[r²SCAN+U] MnIn2SbO8 in Cmmm, No. 65: electron occupation of the 3d subshell per manganese atom = 4.7, DOS-weighted average of E − EF over occupied Mn 3d states = -3.99 eV, electron occupation of the 5s subshell per indium atom = 0.5, DOS-weighted average of E − EF over occupied In 5s states = -5.04 eV, electron occupation of the 5p subshell per indium atom = 0.7, DOS-weighted average of E − EF over occupied In 5p states = -3.39 eV
[r²SCAN] LaIrPt in Imma: shear modulus G = 66.2 GPa, elastic modulus (E) = 176 GPa, Poisson's ratio σ = 0.33, mass density = 15 g cm⁻³, incompressibility K = 173 GPa, universal elastic anisotropy index = 0.18